Calculations on 121Sb Mössbauer spectroscopy of monoclinic K2USb2Se6 [C2/m] with r²SCAN+rVV10 yield an isomer shift against InSb (Sb) of -8.13 mm/s, a quadrupole coupling (Sb) of 1.49 mm/s, a field gradient Vzz (Sb) of -3.40 ×10²¹ V/m² and a field gradient's asymmetry (Sb) of 0.50. Calculations on monoclinic Au8ZnGe2 [C2/m] with r²SCAN yield a states at Fermi level with spin-orbit coupling of 0.28 per eV per atom. Calculations on rhombohedral Ba2AgAtO6 [R-3] with r²SCAN yield a states at Fermi level with spin-orbit coupling of 0.20 per eV per atom. Calculations on monoclinic Rb2PuBr4Cl2 [C2/m] with r²SCAN+U yield a mean Bader basin volume (Rb) of 30.5 Å³, a mean Bader basin volume (Pu) of 18.6 Å³, a mean Bader basin volume (Br) of 40.8 Å³ and a mean Bader basin volume (Cl) of 34.3 Å³. Calculations on tetragonal Rb2CdCrCl6 [I4/mmm] with r²SCAN+U+rVV10 yield a Curie Weiss temperature of 63 K. Calculations on C4H4O6Pb [P212121] with r²SCAN+rVV10 yield a shear modulus of 21.1 GPa, a Young's modulus of 53.4 GPa, a Poisson ratio of 0.27, a density of 4.13 g/cm³, a hydrostatic bulk modulus of 35.0 GPa and a universal anisotropy index of 0.94. With r²SCAN, we obtain for tetragonal PdZn3Al12 [P4/mmm] a states at the Fermi level per eV per atom of its element (Pd 4d) of 0.22, a states at the Fermi level per eV per atom of its element (Zn 3d) of 0.018 and a states at the Fermi level per eV per atom of its element (Al 3p) of 0.24. With r²SCAN, we obtain for orthorhombic SmIrIn2 [Cmcm] an electrons per atom (filled shells, Sm 5d) of 2.1, a band centre from the Fermi level (filled shells, Sm 5d) of -2.62 eV, an electrons per atom (filled shells, Ir 5d) of 8.1, a band centre from the Fermi level (filled shells, Ir 5d) of -2.42 eV, an electrons per atom (filled shells, In 5s) of 1.1 and a band centre from the Fermi level (filled shells, In 5s) of -6.14 eV.